Simulation summary

| compound | space group | theory | orbital-resolved DOS at E$_{F}$ for La 5d (eV⁻¹ per La atom) | orbital-resolved DOS at E$_{F}$ for La 4f (eV⁻¹ per La atom) | orbital-resolved DOS at E$_{F}$ for Ni 3d (eV⁻¹ per Ni atom) | orbital-resolved DOS at E$_{F}$ for Cu 3d (eV⁻¹ per Cu atom) | orbital-resolved DOS at E$_{F}$ for In 5s (eV⁻¹ per In atom) | orbital-resolved DOS at E$_{F}$ for In 5p (eV⁻¹ per In atom) |
|---|---|---|---|---|---|---|---|---|
| In$_{2}$CuNiLa | P4/nmm | r²SCAN | 1.04 | 0.095 | 0.63 | 0.12 | 0.051 | 0.60 |